Simulation summary

When Mn8Co4Si3Ge [P-43m] is calculated with r2SCAN (remark: doubtful: the cells may be in different spin or electronic states, so their differences needn't come from the stated change), the alloy formation enthalpy from the F-43m parent compounds Mn2CoGe and Mn2CoSi is -12.37 meV atom⁻¹.